compound  space group  system  experiment  functional  remark  result
CuAu-ordered Ga₀.₅Al₀.₅As  -  -  -  PET-OMat-S (machine-learned potential)  -  volume 24 Å³ per atom
KNaSbNbO6  F-43m  -  -  SevenNet-0 (machine-learned potential)  -  volume 13 Å³ per atom
BST 50/50  P4mm  Fe_{Ti} (site 1 of 2), substitution level 1/8  -  PBEsol  doubtful  net spin moment of the cell 2 μB
La₂ScAlO₆  R-3  -  -  PBE  doubtful: the cell is unstable against strain in DFT  elastic constant C11 265.5 GPa; elastic constant C12 150.8 GPa; elastic constant C13 92.96 GPa; elastic constant C33 281.4 GPa; elastic constant C44 17.76 GPa
L12 Ni₃Pt  -  -  saturation moment per atom = 0.415 μB (Cu3Au type, 0 K, ordered state)  PBE  -  net moment 0.6 μB per atom
6H-cadmium diiodide  P-3m1  freestanding sheet, number of layers: 4  -  PBE+D3(BJ)  -  electron affinity 4.0 eV
La₄PN₃  Pm-3m  -  -  PBE  doubtful  shear modulus (Hill average) 56.75 GPa; Young's modulus (Hill average) 143.2 GPa; Poisson's ratio (Hill average) 0.261; longitudinal speed of sound in a polycrystal 5.340 km/s; transverse speed of sound in a polycrystal 3.035 km/s; elastic Debye temperature 363.1 K
Mn₂CoNi  P4/mmm  -  -  PBEsol  -  bulk modulus 184 GPa
NbW₃Mo₃  R3m  neutral V_{Nb}, 28-atom supercell  -  PBEsol  -  density of states within about 0.4 eV of the Fermi level 0.550 states/eV per atom
Pt₂Pd₂Al₃Zn  Fmm2  -  -  PBEsol  -  mean distance from Al to its 12 nearest neighbours 2.765 Å
AlCu  -  (110) surface slab, t ≈ 8 Å, outermost Al atoms replaced with Ni  -  PBEsol  doubtful  density of states within about 0.2 eV of the Fermi level 0.553 states/eV per atom
InSbSTe2  R3m  -  -  r2SCAN+D3(BJ)  -  energy of formation -0.3 eV per atom
CaGe₂Sn₃O₆  Cm  -  -  PBEsol  -  volume 16 Å³ per atom
ordered Ni₃Ge₀.₅Si₀.₅  P4/mmm  -  -  MACE-MPA-0 (machine-learned potential)  -  volume 11 Å³ per atom
ditantalum silicide  Ibam  Ge_{Si}, biaxial ε∥ = -1% on (100), doping level 1/8  -  PBE  doubtful: it includes the strain energy of another functional's geometry  substitution energy 1.1 eV
Pb₂TeO₅  C2/c  -  -  HSE06@PBE  -  computed widest gap near the Fermi level 3.307 eV; computed gap between filled and empty levels 3.307 eV
zincblende cadmium monoxide  -  -  -  WC  -  shear modulus (Hill average) 16.21 GPa; Young's modulus (Hill average) 46.40 GPa; elastic constant C11 121.4 GPa; elastic constant C12 107.9 GPa; elastic constant C44 28.83 GPa; Poisson's ratio (Hill average) 0.431
GaAlO₃  R-3  -  -  revPBE  doubtful: it includes the strain energy of another functional's geometry  energy of formation -2.2 eV per atom
alpha-iron disilicide  -  neutral Bᵢ, 24-atom supercell  -  PBEsol  doubtful  net spin moment of the cell 0.001 μB
Ge₂N₂O(110) surface  Cmc2₁  14.8 Å thin film  -  r²SCAN  -  ionization potential 6.8 eV
Pb₂Sn₂S₂TeSe  P4/mmm  -  -  LDA  -  lattice constant a 4.222 Å; lattice constant c 6.007 Å; density 7.154 g/cm³; mean distance to the nearest neighbour 2.985 Å; mean distance from Se to its 6 nearest neighbours 2.991 Å; mean distance from Te to its 6 nearest neighbours 2.991 Å
GaAl₂P₂As(11-20) surface  P3m1  5.9 Å thin film  -  r²SCAN  -  ionization potential 5.7 eV
CoAuSi₂  Pmc2₁  -  -  PET-OMat-S (machine-learned potential)  -  energy of formation -0.2 eV per atom
Si₂CGe  R3m  ε_biaxial = +0.5%, strain plane (0001) in the ordered-cell basis  -  LDA  -  density of states within about 0.4 eV of the Fermi level 0.205 states/eV per atom